Calculated properties

crystal	case	theory	remark	result
clean GaN(101̄0) surface	O atom (in ClMoO2; bonded to Mo) of the adsorbed product of the step MoO2Cl2 → MoO2Cl* + Cl*, surface coverage 1.01 nm⁻²	HSE06 ΔSCF on r2SCAN+rVV10 geometries	not checked against measurements; the product may have lower forms; less sure, as electrons probably drifted into a level that the hole pulls down	O 1s binding energy shift relative to O bonded to Mo in gas-phase MoO₂Cl₂ -2.27 eV
amorphous HfO2 between TiN(001) electrodes with 5.2 more O per nm²	O atom (bonded to 1 H at 0.97 Å, 1 Ti at 2.20 Å and 2 Hf at 2.33 to 2.35 Å; bonded to the added H; 2.1 Å into the amorphous HfO2 from the electrode's outer plane) at H on O's site (2.6 Å into the amorphous HfO2 from the electrode's outer plane) in a stack	PBEsol ΔSCF on r2SCAN geometries	atoms' shifts narrowly missed their lab check; one small model of the interface; the stack has a lower, rebuilt form; atoms move off their sites	O 1s CLS vs. the same atom with the defect absent 2.00 eV; O 1s initial-state shift referenced to the same atom without the defect 0.94 eV; final-state relaxation contribution to the O 1s BE shift vs. the same atom with no defect 1.06 eV
amorphous Al2O3 on amorphous In3GaZn2O8	O atom (bonded to 2 Al at 1.69 to 1.70 Å with an angle of 136°; 3.7 Å from the defect's centre; 1.9 Å into the amorphous Al2O3 from the interface) at an O vacancy (charge +2; 4.2 Å into the amorphous Al2O3 from the interface) in a stack	r2SCAN ΔSCF on HSE06 geometries	atoms' shifts narrowly missed their lab check; one small model of the interface; includes a wider rearrangement of the stack	O 1s CLS vs. the same atom with the defect absent 0.18 eV
amorphous In-Zn oxide (In:Zn = 5:1)	O atom (neighbours In at 2.12 Å (which has 4 O), In at 2.14 Å (5 O), In at 2.29 Å (6 O), In at 2.36 Å (6 O); 2.42 Å from the defect) at an O vacancy holding two H (charge 0; as two H on metals; the missing O was bonded to 3 In; nearest metals In at 2.0 Å, In at 2.1 Å, In at 2.3 Å, In at 2.8 Å and In at 3.3 Å)	HSE06 ΔSCF on r2SCAN geometries	not checked against measurements; a learned potential made the glass	XPS chemical shift ΔE_b of the O 1s level relative to its mean in the defect-free film 0.28 eV
amorphous InGaZnO4 (cooled at 3 K/ps)	O atom (neighbours Ga at 1.87 Å (which has 5 O), Zn at 2.05 Å (4 O), In at 2.14 Å (6 O), Zn at 2.17 Å (5 O); 3.65 Å from the defect) at interstitial H (charge -1; as H on metal; nearest metals In at 1.9 Å, Zn at 1.9 Å, Zn at 2.5 Å, In at 3.2 Å and In at 3.3 Å)	HSE06 ΔSCF on r2SCAN geometries	not checked against measurements; a learned potential made the glass; usually not the lowest form at this charge; includes a lasting rearrangement of the glass; without the cell's charged background, about 0.2 eV higher per unit of positive charge	XPS chemical shift ΔE_b of the O 1s level relative to its mean in the defect-free film -0.85 eV
a-InGaZnO (In:Ga:Zn = 10:1:1)	O atom (neighbours In at 2.11 Å (which has 6 O), In at 2.12 Å (4 O), Zn at 2.13 Å (4 O), In at 2.28 Å (3 O); 3.35 Å from the defect) at an O vacancy (charge 0; the missing O was bonded to 3 In; nearest metals In at 1.3 Å, In at 1.9 Å, In at 2.5 Å, In at 3.6 Å and In at 3.6 Å)	HSE06 ΔSCF on r2SCAN geometries	not checked against measurements; a learned potential made the glass; includes a lasting rearrangement of the glass	XPS chemical shift ΔE_b of the O 1s level relative to its mean in the defect-free film 0.50 eV
In-Zn-O in the amorphous phase (In:Zn at. ratio 1:2)	O atom (neighbours Zn at 1.91 Å (which has 4 O), Zn at 1.94 Å (4 O), Zn at 1.97 Å (4 O), Zn at 2.01 Å (4 O)), defect-free, melt-quenched sample 2	HSE06 ΔSCF on r2SCAN geometries	not checked against measurements; a learned potential made the glass	XPS chemical shift ΔE_b of the O 1s level relative to its mean in the defect-free film 0.23 eV
HfO2/SiO2 on Si(001) (model 2)	O atom (bonded to 2 Si at 1.64 to 1.65 Å with an angle of 152°; 1.6 Å from the defect's centre; 0.1 Å into the Si from the Si/SiO2 interface at the channel's lower face) at a Si dangling bond (backed by two Si and one O) (charge 0; spin moment 1 μB; 0.6 Å into the Si from the Si/SiO2 interface at the channel's lower face) in a stack	HSE06 ΔSCF	atoms' shifts narrowly missed their lab check; one small model of the interface; the mean of any spin-split line; includes this model's interface dipole	O 1s core-level shift relative to the mean binding energy inside the defect-free amorphous SiO₂ on the channel's upper face -1.53 eV
baddeleyite (zirconium(IV) oxide)	hydrogen–oxygen complex (Hᵢ–Oᵢ), charge -1, atom: O with 3 Zr at 2.09 to 2.14 Å and 3 O at 2.32 to 2.63 Å, 2.3 Å from the defect	HSE06 ΔSCF on r2SCAN geometries	such values missed their lab check	O 1s XPS chemical shift vs. the equivalent site in the defect-free crystal -0.66 eV; O 1s core-level binding energy shift relative to the average over O sites in the perfect crystal -0.91 eV
SiO₂ layer on the (001) surface of silicon	O atom (bonded to 2 Si at 1.62 to 1.63 Å with an angle of 128°; 2.9 Å from the defect's centre; 2.1 Å into the amorphous SiO2 from the interface) at an O dangling bond (backed by one Si) with F in place of the O (charge 0; 3.9 Å into the amorphous SiO2 from the interface) in a stack	HSE06 ΔSCF	atoms' shifts narrowly missed their lab check; one small model of the interface	O 1s core-level shift with respect to the mean binding energy in the interior of a-SiO₂ without the defect -0.53 eV
In-Zn-O in the amorphous phase (In:Zn at. ratio 1:3)	O atom (neighbours Zn at 1.94 Å (which has 4 O), Zn at 1.96 Å (3 O), Zn at 2.16 Å (5 O), In at 2.27 Å (6 O); 2.52 Å from the defect) at an O vacancy (charge +2; the missing O was bonded to 1 In and 3 Zn; nearest metals Zn at 2.1 Å, In at 2.2 Å, Zn at 2.3 Å, Zn at 2.4 Å and In at 3.4 Å)	HSE06 ΔSCF on r2SCAN geometries	not checked against measurements; a learned potential made the glass; includes a lasting rearrangement of the glass; without the cell's charged background, about 0.2 eV higher per unit of positive charge	XPS chemical shift ΔE_b of the O 1s level relative to its mean in the defect-free film 0.08 eV
Al₂O₃/cation-terminated In₀.₅Ga₀.₅As(001)	O atom (bonded to 3 Al at 1.80 to 2.04 Å and 1 In at 2.15 Å; 4.6 Å from the defect's centre; 1.4 Å into the amorphous Al2O3 from the interface) at an O vacancy (charge +2; 4.5 Å into the amorphous Al2O3 from the interface) in a stack	PBEsol ΔSCF on HSE06 geometries	atoms' shifts narrowly missed their lab check; one small model of the interface; the alloy is an ordered stand-in	O 1s CLS vs. the same atom with the defect absent 1.22 eV; O 1s initial-state shift referenced to the same atom without the defect 1.17 eV; final-state relaxation contribution to the O 1s BE shift vs. the same atom with no defect 0.05 eV